DFT results

Nb(110) on LiYF4(112) (scheelite structure) was studied in r2SCAN+rVV10 with HSE06 band edges, where its electron barrier height equals 3.52 eV.
Sn on InAs(001) was studied in r2SCAN with HSE06 band edges (remark: this method failed a lab check: a barrier's change between two contacts on one III–V crystal; this method failed a lab check: a barrier's change between two nitrides or other such compounds on Si or Ge), where its electron barrier height equals -0.76 eV and its hole barrier height equals 1.01 eV.
a Sr5Si3/Ge(001) Schottky junction was studied in r2SCAN with HSE06 band edges, where its electron barrier height equals 0.27 eV and its hole barrier height equals 0.38 eV.
Within HSE06 hybrid DFT, Cl_i at the NiSi2(001)/Si(001) interface (at a coverage of 1.69 × 10¹⁴ atoms cm⁻²) (remark: another sort of site lies lower; a lone dopant may differ; an idealized interface; the same calculation in r2SCAN failed its lab check) is found to have an electron Schottky barrier height of 0.62 eV and a hole Schottky barrier height of 0.53 eV.
In(101) on Si-terminated La2SiO5(010) (X1 oxyorthosilicate structure) was studied in r2SCAN+rVV10 with HSE06 band edges, where its electron barrier height equals 1.94 eV.
Within r2SCAN+rVV10 with HSE06 band edges, a film of Ta2Se(001) on YN(100) (remark: this method failed a lab check: a barrier's change between two metals on one substrate) is found to have an electron barrier height of 0.57 eV and a hole barrier height of 0.50 eV.
Within r2SCAN with hybrid band edges, the a-Y0.7Ga0.3O1.5/InAs heterojunction (remark: a learned potential made the glass; this method failed its lab check) is found to have a CBO (insulator relative to the semiconductor) of 2.841 eV and a VBO (hole barrier) of 2.455 eV.
a NiSi/Si(110) Schottky junction, with Al segregation was studied in r2SCAN with HSE06 band edges (remark: this method failed its lab check), where its electron barrier height equals 0.47 eV and its hole barrier height equals 0.65 eV.
Within r2SCAN with HSE06 band edges, a Bi/BAs(001) Schottky junction (remark: this method failed a lab check: a barrier's change between two contacts on one III–V crystal; this method failed a lab check: a barrier's change between two nitrides or other such compounds on Si or Ge) is found to have an electron barrier height of 1.31 eV and a hole barrier height of 0.45 eV.
Within r2SCAN+rVV10 with HSE06 band edges, a film of MoN(10-10) on Cu3TaSe4(100) (remark: this method failed a lab check: a barrier's change between two metals on one substrate) is found to have an electron barrier height of 1.11 eV and a hole barrier height of 1.28 eV.
Sc in place of Ti at the interface of TiSi(111) on Si(001) (1.12×10¹⁴ per cm²) was studied in HSE06 hybrid DFT (remark: an idealized interface; the same calculation in r2SCAN failed its lab check), where its electron Schottky barrier height equals 0.54 eV and its hole Schottky barrier height equals 0.61 eV.
I4/mcm TiSb2(101) on P-3m1 CaMg2As2(10-11) was studied in r2SCAN+rVV10 with HSE06 band edges (remark: this method failed a lab check: a barrier's change between two metals on one substrate), where its electron barrier height equals 1.21 eV and its hole barrier height equals 0.63 eV.
interstitial O at the TiSi(111)/Si(001) interface (at a coverage of 1.12 × 10¹⁴ atoms cm⁻²) was studied in HSE06 hybrid DFT (remark: another sort of site lies lower; this method puts another site lower; an idealized interface; the same calculation in r2SCAN failed its lab check), where its electron Schottky barrier height equals 0.54 eV and its hole Schottky barrier height equals 0.61 eV.
Within r2SCAN+rVV10 with HSE06 band edges, a film of FeCo(110) on WSe2(0001) (remark: this method failed a lab check: a barrier's change between two metals on one substrate) is found to have an electron barrier height of 0.61 eV and a hole barrier height of 0.80 eV.
Within r2SCAN with hybrid band edges, the a-Si0.6B0.4O1.8/GaN heterojunction (remark: a learned potential made the glass; this method failed a lab check: barrier for electrons) is found to have a CBO (insulator relative to the semiconductor) of 4.732 eV.
a film of CoB(210) on zinc-blende BN(100) was studied in r2SCAN+rVV10 with HSE06 band edges (remark: this method failed a lab check: a barrier's change between two metals on one substrate), where its electron barrier height equals 3.88 eV and its hole barrier height equals 1.92 eV.